Computed values

According to mBEEF, GeSeS in P4/mbm has a formation energy of 0.15 eV atom⁻¹. At the HSE06 hybrid DFT level, CsSbSeTe in R3m shows a formation energy of -0.62 eV atom⁻¹. At the SevenNet-0 (machine-learned potential) level, AlCu₂Y₂ in Cmmm shows a formation energy of -0.36 eV atom⁻¹. At the RPA@r²SCAN level, S₄SnW in Cm shows a formation energy of -0.42 eV atom⁻¹. According to HSE06 hybrid DFT, Au₄Pd₃Sc₂ in C2/m has a formation energy of -0.77 eV atom⁻¹. At the r2SCAN meta-GGA level, MoS₅TeW₂ in P3m1 (remark: doubtful: it includes the strain energy of another functional's geometry) shows a formation energy of -0.75 eV atom⁻¹. At the RPA@r²SCAN level, Se₂Sr₂Te in I4/mmm shows a formation energy of -1.74 eV atom⁻¹. According to rVV10, C10H7F2NO3S in P-1 has a formation energy of -0.42 eV atom⁻¹. According to BEEF-vdW, AuBiSn in I4mm has a formation energy of 0.00 eV atom⁻¹. At the r2SCAN meta-GGA level, CaCd₄O₈Sr₃ in Pm shows a formation energy of -2.15 eV atom⁻¹. According to TM, S₂Sc₆Se₂Te₅ in C2/m (remark: doubtful: it includes the strain energy of another functional's geometry) has a formation energy of -1.48 eV atom⁻¹. At the DFT (PBEsol) level, CGe₅Si₈ in R3m shows a formation energy of 0.19 eV atom⁻¹. At the revTPSS level, AlB₃NP₃ in Pm (remark: doubtful: it includes the strain energy of another functional's geometry) shows a formation energy of -0.09 eV atom⁻¹. According to DFT (PBEsol), MnNb₂Se₄ in C2/m (ferromagnetic order) has a formation energy of -0.77 eV atom⁻¹. According to DFT-LDA, GeTe₃ in P4/mmm has a formation energy of 0.02 eV atom⁻¹. According to DFT (PBEsol), C₂CdFeO₆ in R3̄ (ferromagnetic order) has a formation energy of -1.31 eV atom⁻¹. According to SG4, AgCuSn₆ in R3̄ has a formation energy of -0.02 eV atom⁻¹. According to r2SCAN meta-GGA, Bi₃Fr₈Pd₄Sb in Imm2 has a formation energy of -0.33 eV atom⁻¹. At the PET-OMAD-S (machine-learned potential) level, CPSc₃ in Cmcm shows a formation energy of -0.98 eV atom⁻¹. According to MACE-MPA-0 (machine-learned potential), VRuIrSi3 in Pmm2 has a formation energy of -0.41 eV atom⁻¹. At the DFT (PBEsol) level, As₂BiSn₄ in P1 shows a formation energy of 0.02 eV atom⁻¹. According to PET-OMAD-S (machine-learned potential), CaAuAs in P-6m2 has a formation energy of -0.83 eV atom⁻¹. According to BEEF-vdW, Al₂Cu₃Sn in Amm2 (remark: doubtful: it includes the strain energy of another functional's geometry) has a formation energy of 0.03 eV atom⁻¹. At the r2SCAN meta-GGA level, NiRu₈ in I4/mmm (remark: doubtful: it includes the strain energy of another functional's geometry) shows a formation energy of 0.12 eV atom⁻¹.